Computed values

NiTi2, (111) slab, around 10 angstroms thick, outermost titanium swapped out for tantalum; PBE; WF: 3.49 eV
Zn2SeTe [P2], S substituting for Te (site 1 of 2), 1 in 6; PET-MAD-S 1.6 (machine-learned potential); substitution energy: -0.73 eV